Calculated properties

DFT-LDA gives Cr2N (I41/amd) (remark: doubtful: it includes the strain energy of another functional's geometry) an energy relative to the P-31m structure of 82.71 meV/atom.